Simulation summary

When V(Ba)[0] in Pd4ScBa2Sb3 in P-4m2, no. 115 (30-atom host supercell) is calculated with DFT (r2SCAN), the mean outward relaxation of the nearest neighbours around the defect is -0.035 Å and the largest atomic shift in the host crystal is 0.194 Å.

We ran DFT (r2SCAN) on Pt(Rh)[0] in PtRh in I41/amd, no. 141 (32-atom host supercell) and found that its mean outward relaxation of the nearest neighbours around the defect is 0.019 Å and its largest atomic shift in the host crystal is 0.023 Å.

When S(As) in In4PAsSb2 in Amm2, no. 38 (1 of 4 replaced) is calculated with hybrid DFT (HSE06) (remark: doubtful: it includes the strain energy of another functional's geometry), the ΔE_sub is 0.2 eV.

When RuTaTi4 in C2/m, no. 12 is calculated with MACE-MPA-0 (machine-learned potential), the lowest ω_opt(Γ) (< 0 if imaginary) is 96.03 cm⁻¹.